First-principles data

Task: estimate the PBE result for neutral V$_\text{F}$ in silver subfluoride (Ag$_{2}$F) in P$\bar{3}$m1, #164 (27-site supercell).
Answer: density of states within about 0.4 eV of the Fermi level 0.152 states/eV per atom

Task: estimate the PBEsol result for neutral B$_\text{Li}$ in LiBSTe in Pmm2, #25 (32-site supercell).
Answer: density of states within about 0.4 eV of the Fermi level 0.218 states/eV per atom

Q: What does r2SCAN give for Cu$_\text{Ni}$ in PtNiSi$_{2}$ in Pmc2$_{1}$, #26 (1 out of 8)?
A: The density of states within about 0.4 eV of the Fermi level is 0.252 states/eV per atom.

Q: What does LDA give for Ir$_{2}$CoAl in P$\bar{3}$m1, #164?
A: The density of states within about 0.4 eV of the Fermi level is 0.900 states/eV per atom and the largest spin moment on one atom is 1.613 μB.

Task: estimate the PBE result for Al$_\text{B}$ in lanthanum hexaboride in Pm$\bar{3}$m, #221 (4.17% Al doping) (remark: doubtful).
Answer: density of states within about 0.4 eV of the Fermi level 0.127 states/eV per atom

Q: What does PBE give for hafnium diboride in Cmmm, #65?
A: The density of states within about 0.4 eV of the Fermi level is 0.093 states/eV per atom, the Drude plasma energy (mean over directions) is 4.689 eV and the resistivity times mean free path, ρλ (mean over directions) is 21.78 10⁻¹⁶ Ω m².

Task: estimate the SCAN result for Cd$_\text{Ga}$ in SrGaAl$_{2}$As in P3m1, #156 (1 out of 6).
Answer: density of states within about 0.4 eV of the Fermi level 0.244 states/eV per atom

Task: estimate the PBEsol result for trigonal Ti4BNS2 in P-3m1.
Answer: density of states within about 0.4 eV of the Fermi level 0.298 states/eV per atom